compound & system & method & shortest H-Cu distance [Å] & Bader charge of the H solute [e] & expansion normal to the boundary, relative to the clean one [Å] \\
\hline
hydrogen-containing Σ = 7 (321)[-111] symmetrical tilt boundary in face-centred cubic Cu & interstitial, 1.05 solute atoms per nm² & r²SCAN & 1.68 & -0.28 & 0.01 \\